[optB86b-vdW on r2SCAN geometries] TaC (Fm-3m), Mo on Ta's site (remark: not checked against measurements): solution energy of Mo relative to bulk Mo and bulk Ta = 1.52 eV
[HSE06 on r2SCAN+rVV10 geometries] ZrO2 in space group Pca2₁ (No. 29), +2% biaxial strain relative to the polar phase's (001) plane, lowest-energy orientation for this phase (remark: not checked against measurements): relative energy with respect to the ferroelectric Pca2_1 film = -12.4 meV per formula unit
[r2SCAN+rVV10] single Cd atom on freestanding monolayer h-BN with one B vacancy (remark: not checked against measurements; leaving the opening costs more): activation energy for penetration of the sheet from the site where it lands = 1.62 eV
[CCSD(T)//PBE0-D3(BJ)] the gas-phase reaction Zn(OMe)2 + H2S → Zn(OMe)(SH) + MeOH (remark: not checked against measurements): ΔH_298K for the reaction = -58.6 kJ mol⁻¹
[r²SCAN] alpha-quartz silicon dioxide, Ge at the Si position neighboring an O self-interstitial, charge -2, atom: Ge with 5 O at 1.79 to 1.86 Å, part of the defect: Ge Bader charge q (ground state) = 2.54 e
[ωB97M-V without VV10//ωB97X-D3(BJ)] gaseous Al(O2CH)3, name: tris(formato)aluminium (remark: not checked against measurements): electronic contribution to the mean static polarizability = 10.0 Å3
[harmonic transition-state theory on RPBE//rev-vdW-DF2] surface reaction W(CH3)6_ads → W(CH2)(CH3)5_ads + H_ads on single-crystal W(110) (remark: a reactant or product has no intact minimum): log10 of the reactive sticking coefficient at 300 °C = -10.9
[ωB97M-V//ωB97X-D3(BJ)] gas-phase dissociation Zn(OtBu)⁺ → Zn⁺ + OtBu (remark: not checked against measurements; the ion is at best metastable): reaction energy for dissociation at 0 K = 2.64 eV
[PBEsol] Pt at the coincidence interface of Cu(111) with β-Si3N4(0001), one solute atom per 0.50 nm², matched at 9:1 surface cells, rotated by 0°, Si3N4 strained by -0.3% and -0.3% (remark: not checked against measurements; an idealized interface, with no sites tried inside the Si3N4): minimum segregation energy over all sites, relative to a substitutional site in bulk Cu (negative if bound) = -0.14 eV
[r2SCAN+rVV10//rev-vdW-DF2] adsorbed SiClCH2CHCH2 on Ni/Si-terminated NiSi(111) (remark: the same calculation in rev-vdW-DF2 missed its lab check; the surface itself rearranges): ΔE_form (ref. CH4(g), SiH4(g), HCl(g), H2(g)) = 0.05 eV
[PBEsol on rescaled r2SCAN geometries] cobalt disilicide (Fm-3m, #225), isolated 0.61 nm thick (111) slab, 6 atomic planes, Si termination top and bottom, bulk-truncated d12(Si–Co) = 0.77 Å, 300 K, I ∥ [1-21] (remark: not checked against measurements): ballistic electrical conductance per unit width with a rigid -0.2 eV shift of the Fermi level = 9.79 G₀/nm, ballistic electrical conductance per unit width with a rigid -0.1 eV shift of the Fermi level = 9.00 G₀/nm, ballistic electrical conductance per unit width with a rigid +0.1 eV shift of the Fermi level = 7.22 G₀/nm, ballistic electrical conductance per unit width with a rigid +0.2 eV shift of the Fermi level = 6.19 G₀/nm
[HSE06 on r2SCAN geometries] InGaZnO4 in the amorphous state, O atom (bonded to 2 Ga and 1 Zn; 3.14 Å from the defect) at an O vacancy (charge 0; the missing O was bonded to 1 Ga and 3 Zn; nearest metals Zn at 1.7 Å, Zn at 1.8 Å, Ga at 1.8 Å, Zn at 2.6 Å and In at 3.4 Å) (remark: such values missed their lab check; a learned potential made the glass): ¹⁷O quadrupole coupling constant (C_Q) = 4.59 MHz